Computed values

compound	space group	case	method	remark	result
Sr2GeO4	I4/mmm	+0.5% biaxial strain in the (001) plane	HSEsol	-	calculated lowest direct band-gap energy E_dir 4.816 eV
MnNi5	Cmmm	-	MACE-MPA-0 (machine-learned potential)	without LO-TO splitting	highest-frequency Γ mode without LO–TO splitting 250 cm-1
monoclinic lutetium scandium indium sulfide LuScIn4S8	C2/m	-	DFT-HSE06	-	average volume per atom 24.0 Å³ per atom
rhombohedral Ge2SnN4	R3m	-	DFT-PBEsol	-	average volume per atom 11.1 Å³ per atom
Zr2Ag3	P4/nmm	-1% biaxial strain in the (100) plane	PET-MAD-S 1.6 (machine-learned potential)	-	average volume per atom 19.3 Å³ per atom
trigonal Ge2As2Te5	P-3m1	-	DFT-HSE06	-	calculated lowest direct band-gap energy E_dir 0.610 eV
tetragonal ordered BeS0.5Se0.5	P-4m2	(100) biaxial strain, ε = +2%	PET-OMAD-S+D3(BJ) (machine-learned potential)	-	strain-induced change in total energy 7.224 meV per atom; avg. in-plane stress (+ = tension) 3.767 GPa
NaCaLaBr6	P3	-	vdW-DF	-	average volume per atom 29.6 Å³ per atom
InGa2AlSb4	P-42m	-	PET-MAD-S 1.6 (machine-learned potential)	-	average volume per atom 30.6 Å³ per atom
Hf2TiS3	P-62c	-	DFT-r2SCAN	-	average volume per atom 16.5 Å³ per atom
RuAsTe	P21/c	-	DFT-PBEsol	without LO-TO splitting	highest-frequency Γ mode without LO–TO splitting 302 cm-1
rhombohedral zirconium mercury sulfide ZrHgS2	R-3m	-	DFT-r2SCAN	doubtful: two programs disagree under PBEsol	cell length c 26.87 angstrom